At the PET-OMat-S (machine-learned potential) level, monoclinic Ag3Cu2NiSn2 (space group Pm, monoclinic) shows a ΔHf of 0.04 eV per atom. At the DFT (LDA) level, monoclinic PbZn3SeSTe2 (space group Cm, monoclinic) shows a ΔHf of -0.36 eV per atom. At the DFT-PBE level, hexagonal MgCo6Ge6 (space group P6/mmm, hexagonal) shows a ΔHf of -0.23 eV per atom. At the RPBE level, trigonal LiTi3S6 (space group P-3m1, trigonal) (remark: doubtful: it includes the strain energy of another functional's geometry) shows a ΔHf of -1.23 eV per atom. At the DFT-PBE level, orthorhombic LuNiSn (space group Pnma, orthorhombic) shows a ΔHf of -0.65 eV per atom. According to DFT (LDA), trigonal W4S3Se4Te (space group P3m1, trigonal) (remark: doubtful: it includes the strain energy of another functional's geometry) has a ΔHf of -0.67 eV per atom. At the PBE+D3(BJ) level, ReSeTe (space group P-6m2) shows a ΔHf of 0.07 eV per atom. At the SCAN level, tetragonal Ti2ZrC3 (space group I4/mmm, tetragonal) (remark: doubtful: it includes the strain energy of another functional's geometry) shows a ΔHf of -0.95 eV per atom. According to SevenNet-0 (machine-learned potential), tetragonal BaAl2ZrSe6 (space group I-42m, tetragonal) has a ΔHf of -1.01 eV per atom. According to r2SCAN+D3(BJ), CdSnO2 (space group P4mm) has a ΔHf of -1.14 eV per atom. According to DFT-PBE, AuCu2In3 (space group P-3m1) has a ΔHf of 0.01 eV per atom. According to DFT-r2SCAN, monoclinic GeBiSbSe4 (space group Cm, monoclinic) (remark: doubtful: it includes the strain energy of another functional's geometry) has a ΔHf of -0.27 eV per atom. At the DFT (LDA) level, 2H-CuGaO2 (space group P63/mmc) (remark: doubtful: it includes the strain energy of another functional's geometry) shows a ΔHf of -1.56 eV per atom. At the PET-OMat-S (machine-learned potential) level, tetragonal Cd3BN3 (space group P4/mmm, tetragonal) shows a ΔHf of 0.15 eV per atom. According to rVV10, In4Sb2STe8 (space group C2/m) has a ΔHf of -0.23 eV per atom. According to PET-MAD-S 1.6 (machine-learned potential), tetragonal Au2CdSiSe4 (space group I-4, tetragonal) has a ΔHf of -0.27 eV per atom. At the rVV10 level, MnNiAl2 (space group P4/mmm) (remark: doubtful: it includes the strain energy of another functional's geometry) shows a ΔHf of -0.46 eV per atom. According to SevenNet-l3i5 (machine-learned potential), orthorhombic ordered Hf0.25Zr0.75Se2 (space group Amm2, orthorhombic) (remark: doubtful: it relaxed to a cell whose proportions differ from the given one's by over 8%) has a ΔHf of -1.10 eV per atom. According to BLYP, monoclinic SiC3O8 (space group C2, monoclinic) (remark: doubtful: it includes the strain energy of another functional's geometry) has a ΔHf of -1.26 eV per atom. At the PET-OMAD-S (machine-learned potential) level, Ga4PBi2Sb (space group I-42m) shows a ΔHf of -0.06 eV per atom. At the SevenNet-l3i5 (machine-learned potential) level, PdBi (space group P63/mmc) shows a ΔHf of -0.31 eV per atom. According to DFT-r2SCAN, tetragonal Ge2HfSnO6 (space group P4/mmm, tetragonal) (remark: doubtful: it includes the strain energy of another functional's geometry) has a ΔHf of -1.73 eV per atom. At the SevenNet-0 (machine-learned potential) level, cubic perovskite PbHfO3 (relaxed from Pmmm) shows a ΔHf of -2.58 eV per atom. At the PET-OMAD-S (machine-learned potential) level, monoclinic TaW2Ge3Si3 (space group Cm, monoclinic) shows a ΔHf of -0.27 eV per atom.